Simulation summary

With PET-OMAD-S (machine-learned potential), we obtain for SrAg4Sb4 (I4/m) (remark: without LO-TO splitting) a maximum zone-center phonon frequency (no LO-TO splitting) of 193 1/cm.

With PET-OMat-S (machine-learned potential), we obtain for Mn2WV2 (#166) (remark: without LO-TO splitting) a maximum zone-center phonon frequency (no LO-TO splitting) of 298 1/cm.

With GGA-PBEsol, we obtain for Cd3Hg2S5 (Imm2) (remark: without LO-TO splitting) a maximum zone-center phonon frequency (no LO-TO splitting) of 287 1/cm.

With GAM, we obtain for Al2Au2Y (#139) (remark: doubtful: it relaxed to a cell whose proportions differ from the given one's by over 8%; without LO-TO splitting) a maximum zone-center phonon frequency (no LO-TO splitting) of 341 1/cm.

Calculations on CdPb2STe2 (#139) with SevenNet-0 (machine-learned potential) (remark: without LO-TO splitting) yield a maximum zone-center phonon frequency (no LO-TO splitting) of 249 1/cm.

With GGA-PBEsol, we obtain for Cu2LaO4 (#88) (remark: without LO-TO splitting) a maximum zone-center phonon frequency (no LO-TO splitting) of 604 1/cm.

With PET-OMat-S (machine-learned potential), we obtain for FeLuSi (#62) (remark: without LO-TO splitting) a maximum zone-center phonon frequency (no LO-TO splitting) of 347 1/cm.

Calculations on Sc4RuPd2Zn (R-3m) with HSE06 (remark: without LO-TO splitting) yield a maximum zone-center phonon frequency (no LO-TO splitting) of 258 1/cm.

Calculations on C18H8N4O2 (#12) (pressurized to 1 GPa) with r2SCAN+D3(BJ) (remark: without LO-TO splitting) yield a maximum zone-center phonon frequency (no LO-TO splitting) of 3194 1/cm.

Calculations on rock-salt WC (using the TaC cell parameters) with GGA-PBEsol (remark: without LO-TO splitting) yield a maximum zone-center phonon frequency (no LO-TO splitting) of 326 1/cm.

With GGA-PBEsol, we obtain for VSc3C2P2 (#164) (remark: without LO-TO splitting) a maximum zone-center phonon frequency (no LO-TO splitting) of 577 1/cm.

Calculations on Mn2SrBa3O6 (#5) with MACE-MPA-0 (machine-learned potential) (remark: without LO-TO splitting) yield a maximum zone-center phonon frequency (no LO-TO splitting) of 452 1/cm.